First-principles data

Calculations on SrFe2AsN (Cmcm) with r²SCAN yield an As-site Vzz of -6.02 ×10²¹ V/m², an arsenic electric field gradient (EFG) asymmetry parameter of 0.72, an absolute value of eQV_zz/h at the arsenic nucleus of 45.3 MHz, a highest zero-field quadrupole resonance frequency of the As nuclei of 24.5 MHz, a N-site Vzz of -0.95 ×10²¹ V/m² and a nitrogen electric field gradient (EFG) asymmetry parameter of 0.06.

Calculations on MgCu2P4 (Fddd) with r²SCAN yield a Mg-site Vzz of 1.66 ×10²¹ V/m², a magnesium electric field gradient (EFG) asymmetry parameter of 0.11, an absolute value of eQV_zz/h at the magnesium nucleus of 7.97 MHz, a highest zero-field quadrupole resonance frequency of the Mg nuclei of 2.38 MHz, a Cu-site Vzz of 2.61 ×10²¹ V/m² and a copper electric field gradient (EFG) asymmetry parameter of 0.05.